DFT results

Calculations on cleavage through a sheet of interstitial C in the (111) plane of Ir [Fm-3m] (3.91 C per nm² or 1 per 4 primitive cells of the plane, neutral cell, cut between atomic planes 2.22 Å apart) with r2SCAN+rVV10 on r2SCAN geometries (remark: not checked against measurements) yield a change in relaxed work of separation per C atom (bulk-to-surface segregation energy, negative if embrittling) of -2.22 eV, a relative change in relaxed W_sep vs. the pure crystal of -23.6 % and a relaxed work of separation W_sep (both surfaces combined) of 4.51 J/m^2.